First-principles data

TM predicts that the La-Ga-Al compound LaGaAl$_{3}$ in No. 42 has an electronic density of states near the Fermi level (within about 0.4 eV) of 0.461 states/eV per atom.
HISS gives Co2NbSi2 in Fmmm an electronic density of states near the Fermi level (within about 0.4 eV) of 0.287 states/eV per atom and a highest phonon frequency at q = 0 for the cell used in the calculation of 572.8 1/cm.